{"compound": "AsSbSTe₂ (010)", "space_group": "C2/m", "system": "4.0 Å film", "method": "DFT (PBE)", "γ_surf [J m-2]": 0.07}
{"compound": "NiCuAl2", "space_group": "P4/mmm", "system": "(110) surface, 4.1 Å film", "method": "DFT (PBE)", "γ_surf [J m-2]": 1.27}
{"compound": "CoNiGeSi (100)", "space_group": "P2₁", "system": "13.7 Å film", "method": "PET-OMat-S (machine-learned potential)", "γ_surf [J m-2]": 1.09}
{"compound": "ThGe₂ (100)", "space_group": "Cmmm", "system": "4.0 Å film", "method": "DFT (r2SCAN)", "γ_surf [J m-2]": 1.11}